We ran r2SCAN on Na4AuTl (Fmmm, #69) and found that its density of states at the Fermi level with spin-orbit coupling is 0.28 per eV per atom.